compound & case & method & remark & result \\
\hline
amorphous HfO2 with an amorphous La2O3 overlayer & O vacancy (charge +2; 3.5 Å into the amorphous La2O3 from the interface; nearest its centre are O at 2.2 Å, O at 2.4 Å and La at 2.6 Å) in a stack & PBEsol on HSE06 geometries & atoms' shifts narrowly missed their lab check; one small model of the interface; includes a wider rearrangement of the stack & defect-induced O 1s BE shift in the initial-state approximation (one atom, 4.1 Å from the defect center) 0.10 eV; defect-induced O 1s BE shift in the initial-state approximation (one atom, 4.3 Å from the defect center) 0.16 eV \\
amorphous InGa3Zn2O8 with an amorphous HfO2 overlayer & O vacancy with added 2 F (charge 0; 0.3 Å into the amorphous HfO2 from the interface; nearest its centre are F at 0.9 Å, F at 1.6 Å and In at 2.3 Å) in a stack & PBEsol on HSE06 geometries & atoms' shifts narrowly missed their lab check; one small model of the interface & defect-induced O 1s BE shift in the initial-state approximation (one atom, 4.5 Å from the defect center) 0.10 eV \\
amorphous InGaZn4O7 with an amorphous Al2O3 overlayer & O vacancy with added N (charge +2; spin moment 1 μB; 0.6 Å into the amorphous InGaZn4O7 from the interface; nearest its centre are N at 0.0 Å, O at 1.3 Å and Ga at 1.9 Å) in a stack & PBEsol on HSE06 geometries & atoms' shifts narrowly missed their lab check; one small model of the interface; includes a wider rearrangement of the stack & defect-induced ΔEB(O 1s) (initial state, one atom 3.0 Å from the defect center, 2nd highest of 3 distinct values there) 0.05 eV; defect-induced O 1s core-level binding energy shift (initial-state approximation, single atom at 3.0 Å from the defect centre, highest-valued of 3 groups there) 0.28 eV; defect-induced O 1s BE shift in the initial-state approximation (one atom, 3.1 Å from the defect center) 0.30 eV; defect-induced Ga 2p BE shift in the initial-state approximation (one atom, 3.2 Å from the defect center) 0.19 eV; defect-induced initial-state O 1s binding-energy shift for one atom 3.3 Å from the defect center (lower-valued of 2 site types at that distance) 0.17 eV; defect-induced ΔEB(O 1s) (initial state, one atom 3.3 Å from the defect center, higher of 2 distinct values there) 0.46 eV \\
amorphous Al2O3 on amorphous InGaZnO4 & O vacancy with added N (charge +4; spin moment 1 μB; 0.4 Å into the amorphous Al2O3 from the interface; nearest its centre are N at 0.0 Å, O at 1.3 Å and O at 1.5 Å) in a stack & PBEsol on HSE06 geometries & atoms' shifts narrowly missed their lab check; one small model of the interface; includes a wider rearrangement of the stack; an unsure alignment; atoms move off their sites; the passivant doesn't stay bonded at the defect & defect-induced O 1s BE shift in the initial-state approximation (one atom, 1.3 Å from the defect center) 3.04 eV; defect-induced O 1s BE shift in the initial-state approximation (one atom, 1.5 Å from the defect center) 3.92 eV; defect-induced O 1s BE shift in the initial-state approximation (one atom, 2.5 Å from the defect center) -0.11 eV; defect-induced initial-state Al 2p binding-energy shift for one atom 2.7 Å from the defect center (lower-valued of 2 site types at that distance) 1.51 eV; defect-induced ΔEB(Al 2p) (initial state, one atom 2.7 Å from the defect center, higher of 2 distinct values there) 1.88 eV; defect-induced O 1s BE shift in the initial-state approximation (one atom, 2.7 Å from the defect center) 0.45 eV \\